First-principles data

Compound	Space group	Theory	Elastic shear modulus [GPa]	E-modulus [GPa]
CrRu7Si8	R3, No. 146	r²SCAN	118	300
cubic BaCl2	Fm-3m	r2SCAN+rVV10	13	36
CdC2Br2	R-3m	r2SCAN+D4	23	57
MoFeGe	F-43m, No. 216	r2SCAN+rVV10	108	280